Computed values

A W$_{\mathrm{Ti}}$ center in epsilon-dititanium nitride (P4$_2$/mnm) (1 in 16) was studied in PBEsol, where its ΔE$_{sub}$ equals 1.4 eV.
A Sc$_{\mathrm{Zr}}$ center in Zn$_3$Zr (P6$_3$/mmc) (1 in 6) was studied in PET-MAD-S 1.6 (machine-learned potential), where its ΔE$_{sub}$ equals -0.1 eV.
Within r2SCAN, Sc substituting for Zr in ZrB2 (P-3m1) (1 in 18) is found to have a ΔE$_{sub}$ of 0.1 eV.
Within r2SCAN, a Ge$_{\mathrm{Sb}}$ center in filled skutterudite CaFe$_4$Sb$_{12}$ (1 in 24) (remark: doubtful: the cells may be in different spin or electronic states, so their differences needn't come from the stated change) is found to have a ΔE$_{sub}$ of 0.4 eV.
Mn substituting for Cd (site 4 of 5) in Cd5HgTe6 (P1) (1 in 10) was studied in LDA (remark: doubtful: it includes the strain energy of another functional's geometry), where its ΔE$_{sub}$ equals 1.0 eV.
Within PBEsol, In substituting for Zn in Cd2ZnWO6 (P21/c) (1 in 4) is found to have a ΔE$_{sub}$ of 0.6 eV.
Ge substituting for B in AlB3N4 (P-43m) (1 in 12) was studied in SCAN (remark: doubtful: it includes the strain energy of another functional's geometry), where its ΔE$_{sub}$ equals 5.5 eV.
Within PBEsol, an Ag$_{\mathrm{Cu}}$ center in Al$_7$Cu$_2$Hf$_3$ (C2/m) (1 in 6) is found to have a ΔE$_{sub}$ of 0.6 eV.
Within PBEsol, a Pd$_{\mathrm{Pb}}$ center in galena (lead(II) sulfide) (1 in 16) is found to have a ΔE$_{sub}$ of 2.2 eV.
Within r2SCAN, a W$_{\mathrm{Ca}}$ center in PbCl2-type calcium fluoride (1 in 8) is found to have a ΔE$_{sub}$ of 10.2 eV.
Within r²SCAN+D3(BJ)-ATM, a P$_{\mathrm{N}}$ center (site 2 of 4) in N$_3$Ti$_2$Zr (P-3m1) (1 in 24) (remark: doubtful: it includes the strain energy of another functional's geometry) is found to have a ΔE$_{sub}$ of 3.6 eV.
Within HSE06, a Cl$_{\mathrm{O}}$ center (6-fold site) in La$_2$CuO$_4$ (lanthanum cuprate) (Cmce) (1 in 16) (remark: doubtful: it includes the strain energy of another functional's geometry) is found to have a ΔE$_{sub}$ of 2.4 eV.
A Si$_{\mathrm{As}}$ center in AsO$_6$Sr$_2$Y (R-3) (1 in 4) was studied in HSE06 (remark: doubtful: it includes the strain energy of another functional's geometry), where its ΔE$_{sub}$ equals -1.6 eV.
Within HSE06, an As$_{\mathrm{N}}$ center (site 4 of 4) in N$_7$Sc$_6$Y (Immm) (1 in 14) is found to have a ΔE$_{sub}$ of 4.0 eV.
Within PBEsol, a Ga$_{\mathrm{Au}}$ center in AuGeHf$_4$N$_2$ (P-6m2) (1 in 4) (remark: doubtful) is found to have a ΔE$_{sub}$ of 0.0 eV.
A Pd$_{\mathrm{Al}}$ center in NiAs-type aluminium phosphide (1 in 24) was studied in r²SCAN+D3(BJ)-ATM, where its ΔE$_{sub}$ equals 0.7 eV.
Al substituting for Co (next to 8 Ga) in Co3ZnGa2 (P4/mmm) (1 in 12) was studied in SevenNet-0 (machine-learned potential), where its ΔE$_{sub}$ equals 0.6 eV.
Pd substituting for Au in La6Ir2CoAu (R3) (1 in 4) was studied in optB88-vdW (remark: doubtful: it includes the strain energy of another functional's geometry), where its ΔE$_{sub}$ equals -0.3 eV.
Within PET-OMat-S (machine-learned potential), an Au$_{\mathrm{Pd}}$ center in Ga$_5$Pd (I4/mcm) (1 in 4) is found to have a ΔE$_{sub}$ of 1.2 eV.
Within PBEsol, a Zn$_{\mathrm{Al}}$ center in AlAs$_3$Ga$_3$P (Pmm2) (1 in 4) (remark: doubtful) is found to have a ΔE$_{sub}$ of 0.9 eV.
A Tl$_{\mathrm{Al}}$ center (12-fold site) in epsilon-Al$_8$Fe$_5$ (1 in 16) was studied in HSE06 (remark: doubtful), where its ΔE$_{sub}$ equals 1.9 eV.
Fe substituting for Pt (next to 8 Co, 2 Nb and 2 Ti) in Ti2NbCo6Pt3 (Pm) (1 in 6) was studied in PBEsol (remark: doubtful: the cells may be in different spin or electronic states, so their differences needn't come from the stated change), where its ΔE$_{sub}$ equals 1.2 eV.
Within HSE06, an In$_{\mathrm{Si}}$ center in Sc$_7$Si$_2$Te$_2$ (Imm2) (1 in 6) is found to have a ΔE$_{sub}$ of 1.1 eV.
Within PBEsol, a W$_{\mathrm{Ta}}$ center in Co$_5$RuTa$_2$ (Cmmm) (1 in 8) is found to have a ΔE$_{sub}$ of 0.6 eV.
A Ni$_{\mathrm{Fe}}$ center in D019 Fe$_3$Ga (1 in 18) was studied in optPBE-vdW (remark: doubtful: it includes the strain energy of another functional's geometry), where its ΔE$_{sub}$ equals -0.1 eV.
Within PBEsol, a Ni$_{\mathrm{Al}}$ center (site 2 of 2) in Al$_3$MgZr$_{12}$ (P4/mmm) (1 in 6) is found to have a ΔE$_{sub}$ of 1.4 eV.
Within HSE06, a P$_{\mathrm{Se}}$ center in Sc$_5$Se$_4$ (I4/m) (1 in 12) is found to have a ΔE$_{sub}$ of 0.1 eV.
An As$_{\mathrm{P}}$ center in HgNaO$_4$P (Cmcm) (1 in 4) was studied in LDA (remark: doubtful: it includes the strain energy of another functional's geometry), where its ΔE$_{sub}$ equals 4.1 eV.
A Si$_{\mathrm{Ga}}$ center (4-fold site) in Ga$_2$Rh$_2$Sr (Cmme) (1 in 12) was studied in HSE06, where its ΔE$_{sub}$ equals -0.3 eV.
Within PBEsol, a Sb$_{\mathrm{Te}}$ center in Pb$_3$S$_2$Te (P-1) (1 in 4) (remark: doubtful) is found to have a ΔE$_{sub}$ of 1.3 eV.
A Li$_{\mathrm{Pd}}$ center in Al$_2$Pd (Fm-3m) (1 in 8) was studied in AM05 (remark: doubtful: it includes the strain energy of another functional's geometry), where its ΔE$_{sub}$ equals 2.6 eV.
A Sb$_{\mathrm{Ir}}$ center in CoSb2-type iridium pernitride (1 in 16) was studied in r2SCAN (remark: doubtful), where its ΔE$_{sub}$ equals 1.9 eV.